Within r2SCAN+rVV10, the reaction Zn-O + NH3 → Zn-NH2 + H-O of one molecule with one Zn-O bond in amorphous InGaZnO4 (at one 1.97 Å bond picked as typical, with the attacked Zn bonded to 5 O, and the leaving O to 1 Zn and 3 In at angles of 92°, 115° and 139° to the bond) (remark: barely checked against measurements; a learned potential made the glass; other bonds change too; probably about 0.2 eV too low, to judge by coupled cluster on molecules; the search is unsure in glasses with a metal; the attacked bond doesn't fully break) is found to have a TS energy (relative to the isolated molecule and bare glass) of 1.72 eV.
the reaction Sc(acac)3* → Sc(acac)2* + acac* on Al/Sc-terminated Al3Sc(111) precovered with 3.4 C2H5 per nm² (2.03 nm² cell, acac: acetylacetonate) was studied in harmonic transition-state theory on rev-vdW-DF2 (remark: this method missed its lab check on clean surfaces' barriers; DFT didn't follow the whole path; may be too fast, as any rise to the separated fragments isn't counted), where its base-10 logarithm of the reaction probability per incident gas molecule at 300 °C, if not blocked by the layer equals -4.7.
Within r2SCAN ΔSCF on r2SCAN+rVV10 geometries, a surface Hf atom (bonded to 4 O, and to O of the adsorbate; 0.8 Å below the adsorbate-free surface's top heavy atom) beside intact adsorbed HCOOH on bare m-HfO2(001) surface (coverage 0.95 per nm²) (remark: its lab check passed, but had no case like this; the surface is metastable, as it has a lower form; at best metastable, as a reacted form is lower; a bond of the surface opens; less sure for a transition metal in a compound) is found to have a ΔE_B(Hf 4f7/2) relative to the substrate line of -0.15 eV, an initial-state contribution to the Hf 4f7/2 core-level shift relative to the substrate peak of -0.45 eV and a Hf 4f7/2 core-level shift from the substrate line (final-state part only) of 0.30 eV.
A C atom (bonded to O and 2 C, and to Ti of the surface) of intact adsorbed hexafluoroacetylacetone (enol) on (111) surface of TiN with a full NH overlayer where the next nitrogen layer would lie (coverage 1.08 per nm²) was studied in r2SCAN on r2SCAN+rVV10 geometries (remark: an idealized termination; a bond of the surface opens), where its atoms-in-molecules (AIM) charge on C in the ground state equals 0.41 e, its Bader atomic charge q(C) in the core-hole final state, hole charge counted equals -0.60 e and its Bader electrons gained by the adsorbate upon core-hole creation (overestimates the charge transfer) equals 0.51.
Within HSE06, an O vacancy with added H near the interface of SiO2 on relaxed Si0.5Ge0.5(001) (0.0 Å into the amorphous SiO2 from interface 1) (remark: one site in one model) is found to have a net spin polarization N↑ − N↓ in charge state -1 of 0.00 μ_B, a shortest bond distance from the H atom, to a neighbouring Si, charge state -1 of 1.509 angstrom and an atomic charge of H in the intrinsic atomic orbital basis, charge state -1 of -0.16 e.
An O atom (neighbours Ga at 1.85 Å (which has 4 O), Zn at 2.00 Å (3 O), In at 2.05 Å (5 O), Zn at 2.42 Å (6 O); 2.78 Å from the defect) at an O vacancy (charge 0; the missing O was bonded to 1 In and 2 Zn; nearest metals Zn at 1.7 Å, Zn at 1.8 Å, In at 1.8 Å, In at 3.2 Å and Ga at 3.5 Å) in a-InGaZnO (In:Ga:Zn = 3:1:2) (1 eV broadening, energy scale calibrated to ZnO's measured peak) was studied in r2SCAN with a full core hole (remark: not checked against measurements; a learned potential made the glass), where its oxygen K-edge photoabsorption cross section at peak 1 of 5 equals 1.06 Mb, its O K-edge XAS peak cross-section (peak 2 of 5) equals 0.98 Mb, its σ_abs at the 3rd of 5 O K-edge peaks equals 0.64 Mb, its photoabsorption cross-section σ at O K-edge peak 4 of 5 equals 0.63 Mb and its photoabsorption cross-section σ at O K-edge peak 5 of 5 equals 0.36 Mb.
an O vacancy near the interface of HfO2/SiO2 on Si(001) (0.9 Å into the amorphous HfO2 from interface 3, the second interface of SiO2 with HfO2, at a site bonded to 2 Hf + 1 Si) was studied in HISS (remark: one site in one model; shallow levels aren't counted; includes a wider rearrangement of the stack; its rebonding leaves an atom further out short of a bond; a lower structure may be missing), where its equilibrium trap charge state with E_F at E_v of Si equals 2 e and its defect charge state with the Fermi level at the Si conduction band edge equals 0.00 e.
An ordered monolayer of the carboxylic acid C12H24O3 (R-COOH → RCOO* + ½ H2, R = 11-hydroxyundecyl) on bare Au(111) surface (3.92 molecules per nm², 2 per cell) was studied in optB88-vdW on rev-vdW-DF2 geometries (remark: not checked against measurements; noisy by about 0.05 eV; without the herringbone reconstruction), where its work function of the bare surface equals 5.50 eV.
Co_Al in rhombohedral perovskite LaAlO3 (net spin 0 μB at charge 0 and 1 μB at charge -1, in a metastable form at charge -1) was studied in r2SCAN + one-dimensional multiphonon theory with HSE06 coupling (remark: a lower electronic state was found; from an extrapolated curve; such values missed their lab check badly, and real capture can be far faster), where its electron capture cross-section σ_n at 300 K via direct multiphonon emission, defect charge q = 0 before capture equals 1.4e-16 cm².
Within HSE06, a Va_Ga-S_P pair in zinc-blende GaP [F-43m] (charge -1, spin 1/2, about Cs symmetry, nucleus: P with 3 Ga at 2.33 to 2.37 Å, with the most spin, mean of 2 alike) (remark: the isotropic part lacks core polarization) is found to have a smallest-magnitude principal value of the ³¹P hyperfine tensor of 369 MHz, an intermediate-magnitude principal value of the ³¹P hyperfine tensor of 373 MHz and a largest-magnitude principal value of the ³¹P hyperfine tensor of 712 MHz.
Within PBEsol, the band of the antisymmetric C-H stretch of CH3 bonded to N (the lower in wavenumber of 2 such; 2 modes per cell) at the reacting site before the step O-Hf(C5H5)(NMe2)(OH)* + H2O → O-Hf(C5H5)(OH)2* + HNMe2 (earlier: HfCp(NMe2)3 binds at O-H and loses NMe2 as HNMe2, then H2O replaces the grafted group's NMe2 with OH, releasing HNMe2) on SiO2(101) (α-cristobalite, 4.9 single silanols/nm²) (1.6 nm² cell) (remark: such values missed their lab check in r2SCAN+rVV10) is found to have an intensity-weighted ⟨ν̃_harm⟩ of 2918 cm⁻¹.
Within RPBE//r2SCAN+rVV10, the reaction CH3(g) + H* → CH4(g) (abstraction by a radical) at a surface N atom on H-covered (000-1) surface of GaN (H on three top atoms in four, 1.05 nm² cell) (remark: not checked against measurements) is found to have an adsorption energy before reaction (negative if bound) of 0.00 eV, a reaction energy with both reactants and products at infinite separation of -0.11 eV, a reaction energy from separated reactants to adsorbed products, before desorption of -0.03 eV and an energy of desorption of the gaseous product of -0.08 eV.
Within PBEsol ΔSCF on HSE06 geometries, an O atom (bonded to 3 Hf at 2.06 to 2.19 Å; 3.7 Å from the defect's centre; 1.9 Å into the amorphous HfO2 from the interface) at a Ge dangling bond (backed by three Ge) (charge 0; spin moment 1 μB; 0.4 Å into the Ge from the interface) in a stack of HfO2-on-germanium system with (001) substrate orientation (remark: atoms' shifts narrowly missed their lab check; one small model of the interface; includes a wider rearrangement of the stack) is found to have an initial-state part of the defect-induced O 1s BE shift (same atom, with vs. without the defect) of 0.25 eV and a final-state term of ΔE_B(O 1s) relative to the same atom in the defect-free model of 0.01 eV.
an interstitial H atom beneath the Ti(0001) surface (1.9 H atoms/nm², most stable site 2.15 to 4.3 Å deep) was studied in r2SCAN+rVV10 on rescaled rev-vdW-DF2 geometries (remark: the same calculation in rev-vdW-DF2 missed its lab check on pure metals; magnetic, but relaxed without spin), where its energy relative to the adsorbed state H* equals 0.64 eV.
Within r²SCAN, Mn_Os in cubic OsAl [Pm-3m] (rich limits set by the pure elements or spontaneous vacancies, ignoring other compounds) (remark: not checked against measurements) is found to have a defect formation energy of dissolved Mn, Os-rich chemical potentials, bulk Mn reference of -0.23 eV and a defect formation energy of dissolved Mn, Al-rich chemical potentials, bulk Mn reference of -1.11 eV.
An O atom (neighbours Ga at 1.84 Å (which has 4 O), Ga at 1.92 Å (5 O), In at 2.08 Å (6 O)) in a-InGaZnO (In:Ga:Zn = 3:2:1) (defect-free, quenched sample 3) was studied in LAK ΔSCF on r2SCAN geometries (remark: not checked against measurements; a learned potential made the glass), where its O 1s chemical shift in binding energy, referenced to the average of all O sites in the defect-free film equals -0.29 eV.
An O atom (bonded to 2 In and 2 Zn; 2.50 Å from the defect) at interstitial H (charge -1; as H on metal; nearest metals Zn at 1.6 Å, Zn at 1.6 Å, In at 2.9 Å, In at 2.9 Å and In at 3.2 Å) in indium zinc oxide (amorphous, 1 In per 1 Zn) was studied in HSE06 on r2SCAN geometries (remark: such values missed their lab check; a learned potential made the glass; usually not the lowest form at this charge; includes a lasting rearrangement of the glass), where its electric quadrupole coupling constant C_Q of the O-17 nucleus equals 4.50 MHz.
Within r2SCAN+rVV10 on r2SCAN geometries, cleavage along a (001) plane doped with Hf at Mo sites in tetragonal MoSi2 [I4/mmm] (C11b structure, 2.44 Hf per nm² or 1 per 4 primitive cells of the plane, neutral cell, cut between atomic planes 1.33 Å apart, with Si outermost on both sides) (remark: not checked against measurements) is found to have a change in the work of rigid separation from the pure host value, per hafnium atom of -0.71 eV, a σ_max of the rigid traction–separation curve (estimated at the r²SCAN peak position) of 34.6 GPa and a relative shift of the maximum traction from the pure-crystal value, estimated at the opening of maximum traction in r2SCAN of -4.7 %.
Within RPBE, grain boundary diffusion of Cl in bcc Mo along the Σ5(210)[001] symmetric tilt boundary (remark: the same calculation in r2SCAN missed its lab check; may depend on the cell's width) is found to have an energy of the Cl–vacancy complex on Mo sites above the most stable Cl configuration there of 0.66 eV.
Within LAK with a full core hole on r2SCAN geometries, an O atom (neighbours Zn at 2.06 Å (which has 4 O), In at 2.17 Å (5 O), In at 2.22 Å (6 O), In at 2.33 Å (5 O); 2.49 Å from the defect) at an O vacancy (charge 0; the missing O was bonded to 3 In and 1 Zn; nearest metals In at 2.1 Å, Zn at 2.1 Å, In at 2.1 Å, In at 2.4 Å and In at 3.8 Å) in indium zinc oxide (amorphous, 5 In per 1 Zn) (1 eV broadening, energy scale calibrated to ZnO's measured peak) (remark: not checked against measurements; a learned potential made the glass; it may ionize in a larger cell) is found to have an oxygen K-edge photoabsorption cross section at peak 1 of 2 of 1.19 Mb and an O K-edge XAS peak cross-section (peak 2 of 2) of 0.66 Mb.
Within HSE06-D3(BJ)//r2SCAN+rVV10, the reaction GeH4(g) → GeH3* + H* (dissociative adsorption; GeH3 goes to the N atom and H to the In atom) at two bonded surface atoms (bare In and bare N) on clean (11-20) surface of InN (1.40 nm² cell) (remark: not checked against measurements) is found to have an adsorption energy before reaction (negative if bound) of -0.60 eV and an energy of reaction, from isolated reactants to product of -1.71 eV.
Within PBEsol, Zn diffusion along the coincidence interface of Ru(0001) with O-terminated α-quartz SiO2(0001) (matched at 13:4 surface cells, rotated by 13.9°, SiO2 strained by -0.9% and -0.9%) (remark: the same calculation in r2SCAN missed its lab check; an idealized interface; metastable, as the host can rebuild around the defect) is found to have a [2-1-10] diffusion activation energy, migration plus any defect formation of 1.20 eV, a [01-10] diffusion activation energy, migration plus any defect formation of 1.20 eV, a minimum activation energy over directions, referenced to bulk diffusion of -3.79 eV and a ΔQ + E_seg for the direction of lowest activation energy, with ΔQ = Q_gb − Q_bulk of -5.01 eV.
Within HISS, B_i in cubic C [Fd-3m] (net spin 0 μB at charge +1 and 1 μB at charge 0, in a metastable form at charge +1) is found to have a generalised configuration coordinate offset ΔQ between the +1 and 0 charge states of 0.45 amu^½ Å and a ΔR_max between charge states +1 and 0 of 0.08 angstrom.
Within r2SCAN+rVV10, a gallium dangling bond back-bonded to three nitrogen atoms near the interface of SiO2 on polar Al0.25Ga0.75N faces (0.6 Å into the Al0.25Ga0.75N from interface 1, the metal face, (0001), of Al0.25Ga0.75N against SiO2, total charge 0, reaction: among the atoms of Ga• + HF, a step that breaks F-H and forms Al-F and O-H) (remark: one path at one site in one model; an end point may not be fully relaxed; not checked against measurements) is found to have an IS energy referenced to the separated reactants, neutral dangling bond and gas-phase HF of -0.79 eV.